Calculated properties

Q: What does r2SCAN give for CrRh6Cu (space group P4/mmm)?
A: The zz component of the Cr electric-field-gradient tensor in its principal axis system is -0.68 ×10²¹ V/m², the η_Q(Cr) is 0.00, the magnitude of the Cr quadrupole coupling constant is 2.48 MHz, the highest NQR transition frequency for Cr is 1.24 MHz and the zz component of the Cu electric-field-gradient tensor in its principal axis system is -0.04 ×10²¹ V/m².

Q: What does r2SCAN give for FeSnIrO6 (space group P-31c)?
A: The average spin moment per Fe atom including induced moments is 2.99 μB.

Task: estimate the r2SCAN+rVV10 result for AgAuSe4 (space group P21/m).
Answer: intensity reflection coefficient at 450 nm 48 %, intensity reflection coefficient at 550 nm 47 %, intensity reflection coefficient at 633 nm 44 % and intensity reflection coefficient at 650 nm 44 %

Task: estimate the r2SCAN + SOC result for Tl2InAt3 (space group Immm).
Answer: bandgap (r2SCAN, SOC included) 0.92 eV

Q: What does r2SCAN+rVV10 give for TmHBrCl (space group P6_3mc)?
A: The minimum Tm–H interatomic distance is 2.13 Å, the minimum Tm–Cl interatomic distance is 2.73 Å and the minimum H–Br interatomic distance is 2.85 Å.

Task: estimate the r2SCAN result for Hf2ZrC3 (space group Pnma).
Answer: minimum Hf–C interatomic distance 2.32 Å and minimum Zr–C interatomic distance 2.33 Å

Task: estimate the r2SCAN result for ScPtZnAl (space group F-43m).
Answer: average atomic basin volume of scandium from Bader analysis 10.1 Å3, average atomic basin volume of platinum from Bader analysis 28.1 Å3, average atomic basin volume of zinc from Bader analysis 16.3 Å3 and average atomic basin volume of aluminum from Bader analysis 9.2 Å3

Q: What does r2SCAN give for Y2RuIr3Ge4 (space group P-4m2)?
A: The E_form is -0.8 eV atom⁻¹.

Task: estimate the r2SCAN result for Ca3InN (space group Pm-3m).
Answer: Im ε_inter at ħω = 3 eV 2.8 and Im ε_inter at ħω = 5 eV 3.5

Task: estimate the r2SCAN result for MnCu2Zn (space group Fm-3m).
Answer: magnetic moment per atom 1.0 μB per atom

Task: estimate the r2SCAN result for Zr2NiRh (space group Amm2).
Answer: intensity reflection coefficient at 450 nm 50 %, intensity reflection coefficient at 550 nm 54 %, intensity reflection coefficient at 633 nm 57 % and intensity reflection coefficient at 650 nm 57 %

Q: What does r2SCAN give for BaRhIn (space group P2_1/c)?
A: The zz component of the In electric-field-gradient tensor in its principal axis system is -22.8 ×10²¹ V/m², the η_Q(In) is 0.47, the magnitude of the In quadrupole coupling constant is 426 MHz and the highest NQR transition frequency for In is 69.7 MHz.

Q: What does r2SCAN+U give for CuMn2F9 (space group P-3m1)?
A: The elastic stiffness C11 is 170 GPa, the elastic stiffness C12 is 68.6 GPa, the elastic stiffness C13 is 91.2 GPa, the elastic stiffness C33 is 146 GPa, the elastic stiffness C44 is 71.8 GPa and the elastic stiffness C14 is -32.9 GPa.

Q: What does r2SCAN + SOC give for BaSrTe2 (space group R-3m)?
A: The VB split-off energy is 0.84 eV, the SOC-induced valence-band spin splitting is 0.00 meV, the k-linear spin-splitting coefficient of the valence band is 0.00 eV Å, the SOC-induced conduction-band spin splitting is 0.00 meV and the coefficient α of the linear-in-k spin splitting in the conduction band is 0.00 eV Å.

Q: What does r2SCAN give for Hf2ZrBi (space group P2_1/m)?
A: The Im ε_inter at ħω = 3 eV is 15 and the Im ε_inter at ħω = 5 eV is 11.

Q: What does r2SCAN give for Mg2Pt3Al9 (space group Cmcm)?
A: The DOS(E_F) is 0.17 per eV per atom.